r²SCAN+rVV10 predicts that wurtzite Al0.67Sc0.33N:Ti with 6.25% cation-site substitution and 2.08% of cation sites vacant for charge compensation (stress-free, one quasi-random Al28Sc16Ti3N48 cell) has a static dielectric constant in the c-plane, strain-clamped of 10.12 and an ε∥(0) for E ∥ c at fixed strain of 17.54.
r²SCAN gives wurtzite ZnO alloyed with Mg at 16.7% of the cation sites ((0001) film at +3% biaxial strain, one quasi-random Zn40Mg8O48 cell) (remark: not checked against measurements) a static dielectric constant in the c-plane, strain-clamped of 8.59 and an ε∥(0) for E ∥ c at fixed strain of 9.95.
HSE predicts that (Sr, Sn)-codoped w-AlN with Sr on 4.17% and Sn on 4.17% of cation sites (stress-free, one quasi-random Al44Sr2Sn2N48 cell) has a static dielectric constant in the c-plane, strain-clamped of 8.22 and an ε∥(0) for E ∥ c at fixed strain of 10.41.
r²SCAN gives wurtzite AlN alloyed with Y at 16.7% of the cation sites ((0001) film at +1% biaxial strain, one quasi-random Al40Y8N48 cell) (remark: not checked against measurements) a static dielectric constant in the c-plane, strain-clamped of 9.33 and an ε∥(0) for E ∥ c at fixed strain of 11.69.